1. Al(111) (clean), band of the C-H stretch of CH3 bonded to N (mixed with the antisymmetric C-H stretch of CH3 bonded to N; the higher in wavenumber of 2 such; 2 modes per cell) at the reacting site after the step SiMe3(NMe2) → SiMe3* + NMe2*, 1.1 nm² cell: rev-vdW-DF2 (remark: such values missed their lab check in r2SCAN+rVV10; the product may have lower forms) harmonic freq. (intensity-weighted avg.) 2873 cm^-1
2. N dangling bond (backed by two Si) with added H near the interface of Si₃N₄ on the polar faces of Al₀.₂₅Ga₀.₇₅N, 5.4 Å into the amorphous Si3N4 from interface 1, the metal face, (0001), of Al0.25Ga0.75N against Si3N4: r2SCAN (remark: one site in one model; a lower structure may be missing; not checked against measurements) H dissociation energy to an interstitial site 5.7 Å into a-Si₃N₄, midgap EF of Al₀.₂₅Ga₀.₇₅N (positive if bound) 2.24 eV